DFT results

Compound & Symmetry & Case & Theory & Remark & net spin moment [μB per atom] \\
\hline
YPtAg & - & (010) film, about 14 Å thick (on the ordered crystal's own axes), with Nd for the outermost Y & PBEsol & - & 0.4 \\
(010)-oriented KRuPb$_2$O$_6$ surface & P2$_1$/c, no. 14 & 6.3-Å-thick slab & HSEsol & - & 0.1 \\
NaCl-type thulium arsenide & - & - & PBEsol+SOC & - & 0.7 \\
(110)-oriented CoNiCu$_3$Al$_5$ surface & P4mm, no. 99 & 8.2-Å-thick slab & r²SCAN+rVV10 & - & 0.1 \\
Li$_{14}$Mn$_2$O$_9$ & P-3, no. 147 & - & HSE06 & - & 0.4 \\
(001)-oriented VFe$_2$Pd$_6$ surface & Fmmm, no. 69 & 11.5-Å-thick slab & r2SCAN & doubtful & 0.6 \\
(100)-oriented MnFeCoNi surface & I-4m2, no. 119 & 6.9-Å-thick slab & HSE06 & - & 2.4 \\
HoSI & Pmmn, no. 59 & - & r²SCAN+D3(BJ) & - & 1.3 \\
(10-10)-oriented SmPdZn surface & P-62m, no. 189 & 6.2-Å-thick slab & PBEsol & - & 2.0 \\
(001)-oriented Cr$_2$Rh$_3$Pt$_4$ surface & C2/m, no. 12 & 22.9-Å-thick slab & r²SCAN+rVV10 & not the ground state; doubtful & 0.4 \\
(311)-oriented Mn$_3$Ge surface & Pm-3m, no. 221 & 6.5-Å-thick slab & HSE06 & - & 2.7 \\
(100)-oriented Pu$_2$Pd$_2$In surface & P4/mbm, no. 127 & 3.7-Å-thick slab & PBEsol+SOC & not the ground state & 2.1 \\
(101)-oriented Pt$_4$NiAu surface & P4/mmm, no. 123 & 10.7-Å-thick slab & HSE06 & - & 0.3 \\
RhCo2Pt & I-4m2 & - & optB88-vdW & - & 1.1 \\
(100)-oriented HfFe$_4$Ge$_6$ surface & I-42m, no. 121 & 9.1-Å-thick slab & r2SCAN & doubtful & 0.2 \\
KFeMo2O8 & P-3m1 & (10-10) surface, 9.8 Å film & r²SCAN+rVV10 & - & 0.4 \\
CrPd$_5$Au$_6$ & Immm, no. 71 & - & r2SCAN & not the ground state & 0.4 \\
(010)-oriented Co$_2$Pt$_2$Cu surface & Imm2, no. 44 & 7.2-Å-thick slab & r2SCAN & - & 0.9 \\
BaMnFeP$_2$ & I-4m2, no. 119 & - & HSE06 & - & 1.4 \\
(110)-oriented VMn$_2$Ga surface & Fm-3m, no. 225 & 6.1-Å-thick slab & PBEsol & doubtful & 0.8 \\
(001)-oriented MnGaSn surface & I4/mmm, no. 139 & 6.1-Å-thick slab & v2-sregTM & - & 1.1 \\
(110)-oriented Zr$_4$FeCu$_3$ surface & P4/mmm, no. 123 & 11.3-Å-thick slab & PBEsol & - & 0.0 \\
Fe$_3$Pt$_6$Mn$_2$Ni & C2/m, no. 12 & - & r2SCAN & not the ground state & 1.8 \\
(110)-oriented HfV$_2$O$_6$ surface & C2/m, no. 12 & 9.7-Å-thick slab & HISS & - & 0.2 \\
KMnCl3 & P4/mbm & (100) surface, 10.3 Å film & SCAN+rVV10 & not the ground state & 1.0 \\
LiFeHfTiO$_6$ & R3, no. 146 & - & MS2 & - & 0.5 \\
(0001)-oriented Mn$_2$PtNi$_9$ surface & P-3m1, no. 164 & 6.1-Å-thick slab & PBEsol & - & 1.1 \\
(110)-oriented IrCo$_2$Ga surface & F-43m, no. 216 & 4.1-Å-thick slab & PBEsol+SOC & - & 1.0 \\
(11-20)-oriented RuTlF$_6$ surface & R-3m, no. 166 & 3.8-Å-thick slab & LDA & - & 0.4 \\
V2Pd2AgAu & C2 & - & WC & - & 0.0 \\
(001)-oriented NaReF$_6$ surface & Fm-3m, no. 225 & 4.2-Å-thick slab & PBEsol & - & 0.2 \\
(010)-oriented MoInO$_4$ surface & Cmmm, no. 65 & 10.2-Å-thick slab & HSE06 & - & 0.2 \\